Task: estimate the DFT-HSE06 result for Ag_{Al} in wurtzite AlN (charge +1, 3 unpaired electrons) (remark: from a small supercell, whose images affect the defect strongly).
Answer: on-site force constant of Ag along the softest direction 10.2 eV/Å², on-site force constant of Ag along the intermediate principal axis 10.3 eV/Å² and on-site spring constant k_max of silver in the direction of greatest stiffness 10.3 eV/Å²